When one cesium atom on an unsupported, defect-free monolayer of 1T-PtSe2 (at its final position after adsorption) is calculated with r2SCAN+rVV10 (remark: the spin state depends on the k-mesh), the Hirshfeld moment of Cs is 0.04 μB and the net spin moment is 1 μB.
When one Cs atom on free-standing pristine monolayer 1H-WSe2 (where it lands) is calculated with r2SCAN+rVV10 (remark: the spin state depends on the k-mesh), the Hirshfeld moment of Cs is 0.00 μB and the net spin moment is 1 μB.